Calculated properties

compound & symmetry & system & method & remark & result \\
\hline
trimolybdenum silicide & #223 & iron diffusion by exchange with a vacancy, substitutional on the Mo site, paired with a Mo vacancy, chemical potentials limited by the elemental phases or spontaneous vacancy formation, competing compounds neglected & DFT-r2SCAN & this method missed its lab check; an upper bound; diffusion in real samples may be far faster & activation energy of diffusion with equilibrium vacancies, Mo-rich 4.50 eV; activation energy of diffusion with equilibrium vacancies, Si-rich 4.06 eV \\
hydroxylated monoclinic HfO2(-111), with 2.3 terminal OH and 2.3 bridging OH per nm² & - & C atom (in C12H30N4W; bonded to N and 3 C; C-N 1.44 Å, C-C 1.53 to 1.54 Å) of reacted W(NtBu)2(NMe2)2 (turned into C12H31N4OW (with OH from the slab, on Hf and O)), coverage 0.57 per nm² & r²SCAN ΔSCF on r²SCAN+rVV10 geometries & not checked against measurements; other products may be lower & core-level C 1s binding-energy shift (relative to C bonded to N and 3 C in gaseous W(NtBu)2(NMe2)2) 0.34 eV; initial-state part of the C 1s shift (relative to C bonded to N and 3 C in gaseous W(NtBu)2(NMe2)2) 1.10 eV; final-state (screening) part of the C 1s shift (relative to C bonded to N and 3 C in gaseous W(NtBu)2(NMe2)2) -0.76 eV \\
hydroxylated ($\bar{1}$11) surface of monoclinic ZrO$_2$ with 4.5 bridging OH groups per nm² & - & Cl atom (in Cl3Ti; bonded to Ti, and to Zr of the surface; Cl-Ti 2.38 Å, Cl-surface Zr 2.76 Å) of the adsorbed product of the step O-H* + TiCl4 → O-TiCl3* + HCl, at a coverage of 0.75/nm² & r²SCAN ΔSCF on r²SCAN+rVV10 geometries & its lab check passed, but had no case like this; the product may have lower forms & Cl 2p3/2 core-level binding energy (CLBE, from the surface's pre-adsorption vacuum level, aligned to one measured peak) 203.36 eV \\
diamond(100)-(2×1), with one H on each dimer atom, after replacing 11.9 H per nm² by F & - & 1.01 nm² cell & r²SCAN+rVV10 & - & number of back bonds broken in the simulation cell 0 \\
O vacancy in amorphous Ga–Sn–Zn–O with a cation ratio Ga:Sn:Zn of 1:2:4 & - & E$_F$ = E$_{CBM}$, μ = ½E(O$_2$) & DFT-r2SCAN & a learned potential made the glass; not checked against measurements & root-mean-square deviation of the formation energy from its site average, charge +2 0.84 eV \\
reaction SiH$_2$I$_2$* → SiHI$_2$* + H* on Si-terminated CoSi$_2$(111) precovered with 1.8 PF$_3$ per nm² & - & supercell area of 1.12 nm² & harmonic transition-state theory on optB88-vdW//rev-vdW-DF2 & the same calculation in rev-vdW-DF2 missed its lab check on clean surfaces' barriers & log10(k$_f$/s⁻¹) at 200 °C 6.9; log10(k$_f$/s⁻¹) at 300 °C 7.9; log10(k$_f$/s⁻¹) at 400 °C 8.6; 300 °C reverse rate constant per site at unit coverages, log10(k/s⁻¹) 1.3 \\
(110) surface of NiF$_2$ & - & reaction Ni* + F* + C2H6(g) → Ni(C2H5)* + HF(g) at a top Ni atom (originally bonded to 5 F), 1.20 nm² supercell & RPBE//r²SCAN+rVV10 & not checked against measurements & reaction energy of ligand uptake 1.96 eV \\
amorphous In-Ga-Zn oxide (In:Ga:Zn = 4:2:3) & - & metal atom (of those within 4 Å) whose 1s level changes most at an O vacancy (charge +2) & HSE06 on r²SCAN geometries & such values missed their lab check, which had only other elements; a learned potential made the glass; some sites include a lasting rearrangement of the glass & mean absolute ¹¹⁵In NQCC (C_Q) for 11 sites occupied by In 260 MHz; smallest ¹¹⁵In NMR quadrupolar coupling magnitude C_Q among 11 sites where the atom in question is indium 181 MHz; largest absolute ¹¹⁵In quadrupole coupling constant C_Q among 11 sites where the atom is In 385 MHz; 1σ spread in the magnitude of C_Q(¹¹⁵In) across 11 In sites 60 MHz; ¹¹⁵In NMR quadrupolar coupling magnitude abs(C_Q), averaged over the 4 sites with 4 In–O bonds each 240 MHz; ¹¹⁵In NMR quadrupolar coupling magnitude abs(C_Q), averaged over the 7 sites with 5 In–O bonds each 271 MHz \\
zinc-blende cadmium telluride & - & $\mathrm{Br_{Te}}$, chemical potentials referenced to the elemental phases & rev-vdW-DF2 with HSE06 band edges & not checked against measurements & formation energy (E$_F$ = E$_g$/2) -0.34 eV; q minimizing the formation energy E$_f$(q) at E$_F$ = E$_g$/2 above the VBM 1 e \\
O vacancy near the o-HfO$_2$(100)/a-SiO$_2$ interface & - & 1.8 Å inside o-HfO$_2$ from interface #2, site with 3 Hf neighbours & DFT-r2SCAN & one site in one model; not converged with the cell's size; the same calculation in HSE06 missed its lab check & U_eff (q = +1) 0.13 eV; U_eff (q = 0) 1.04 eV; U_eff (q = -1) -0.14 eV \\
α-cristobalite SiO$_2$(101) with a single-silanol density of 4.9 nm⁻² & - & reaction O-SiH2(NHtBu)* + HCOOH → O-SiH2(O2CH)* + tBuNH2 (co-reactant's ligand exchange; following O-H* + SiH2(NHtBu)2 → O-SiH2(NHtBu)* + tBuNH2; the grafted Si is bonded to one O of the surface), cell area 1.63 nm² & HSE06-D3(BJ)//r²SCAN+rVV10 with a CCSD(T) cluster correction & r2SCAN+rVV10 missed its lab check on barriers; a barrierless path may exist; a higher saddle may lie on the way; a lower path may exist; the saddle covers only a later part of the step & forward barrier from the adsorbed state 0.41 eV; transition-state energy relative to the separated reactants -0.32 eV; effective barrier with desorption included (largest climb from any state to a later one along the reaction path) 0.69 eV \\
the reaction cyclo[CH(SiCl)CHCHCHCH]* → (Cp)* + SiCl* on Si-terminated HfSi(210) (axes b < c < a) & - & - & harmonic transition-state theory on rev-vdW-DF2 & this method missed its lab check on barriers; the saddle has no imaginary mode on a rigid slab & log10(k$_f$/s⁻¹) at 200 °C 6.1; log10(k$_f$/s⁻¹) at 300 °C 7.2; log10(k$_f$/s⁻¹) at 400 °C 7.9; 300 °C reverse rate constant per site at unit coverages, log10(k/s⁻¹) 4.9 \\